Simulation summary

With rev-vdW-DF2, we obtain for Nb₂W₂S₇Se (#156) (shear strain of +3.6% between the [11̄00] and [0001] directions) a mean density of states in a window of roughly ±0.4 eV centred on EF of 0.382 states/eV per atom, an energy difference ΔE with respect to the unstrained lattice of 0.813 meV atom⁻¹ and a shear component of the stress tensor of 0.350 GPa.

With GGA-PBEsol, we obtain for La₈Y₂Sb₂SeS₃ (#12) a mean density of states in a window of roughly ±0.4 eV centred on EF of 1.031 states/eV per atom.

With r²SCAN, we obtain for CuCrSnSe₄ (#74) a mean density of states in a window of roughly ±0.4 eV centred on EF of 0.176 states/eV per atom, a spin polarization around the Fermi energy of 13.92 % and a maximum local spin moment of 3.128 μB.

With TM, we obtain for W2VSnSe8 (P3m1) a mean density of states in a window of roughly ±0.4 eV centred on EF of 0.476 states/eV per atom, a spin polarization around the Fermi energy of 30.31 % and a maximum local spin moment of 1.291 μB.

Calculations on TiNbRh₆Pb₄ (#65) with r²SCAN yield a mean density of states in a window of roughly ±0.4 eV centred on EF of 0.705 states/eV per atom.

With GFN1-xTB (tight binding), we obtain for NbSe₂ (niobium diselenide) (#194) (uniaxially strained by -3% along [11̄00]) a mean density of states in a window of roughly ±0.4 eV centred on EF of 0.986 states/eV per atom, an energy difference ΔE with respect to the unstrained lattice of 2.858 meV atom⁻¹ and a σ (uniaxial, tension positive) of -1.865 GPa.

With LDA, we obtain for ZrNbMo₂Cr₄C₄ (#107) a mean density of states in a window of roughly ±0.4 eV centred on EF of 0.652 states/eV per atom.

With GGA-PBEsol, we obtain for Ni₉ZnGa₂ (#123) a mean density of states in a window of roughly ±0.4 eV centred on EF of 1.103 states/eV per atom, a spin polarization around the Fermi energy of -30.07 % and a maximum local spin moment of 0.395 μB.

Calculations on BaFeNiP₂O₈ (#146) with GGA-PBEsol yield a mean density of states in a window of roughly ±0.4 eV centred on EF of 0.454 states/eV per atom, a spin polarization around the Fermi energy of -100 % and a maximum local spin moment of 3.693 μB.

With r²SCAN+rVV10, we obtain for OsBi₆O₁₂ (#148) a mean density of states in a window of roughly ±0.4 eV centred on EF of 0.317 states/eV per atom.

Calculations on HfNb₄Se₇Te₃ (#156) with r²SCAN+rVV10 yield a mean density of states in a window of roughly ±0.4 eV centred on EF of 0.493 states/eV per atom.

With LDA, we obtain for Fe₃AlSiGe (#99) a mean density of states in a window of roughly ±0.4 eV centred on EF of 0.687 states/eV per atom.